We ran r2SCAN+rVV10 on RbK2OI (P4/mmm) and found that its volume is 31 Å³ per atom. When rhombohedral LiMoO2 (R-3m) is calculated with r2SCAN+U, the volume is 10 Å³ per atom.